Calculated properties

At the DFT (PBEsol) level, Sc7In3S12 [P-1] shows a calculated band gap of 0.35 eV.